Computed values

According to the Bethe-Salpeter equation (on r2SCAN's bands), CsTlF3 (C2/m, #12) (gap: HSE06) has a lowest singlet exciton binding energy from the Bethe–Salpeter equation of 0.995 eV and an E(S1) − E(T1) of 508.3 meV.

At the r²SCAN level, BaMg2F6 (Fd-3m) shows a net magnetic moment μ of 0.00 μB/atom.

According to r²SCAN, ReO3-type scandium trifluoride has a theoretical density of 2.59 g/cm^3 and an E_coh per atom of 5.92 eV atom⁻¹. Experiment gives it a density of 2.5 g/cm³ and a cohesive energy of 5.86 eV per atom (heats of formation).

According to HSE06, CsTlY2Te4 (P2/m, #10) has a theoretical direct band gap of 2.04 eV.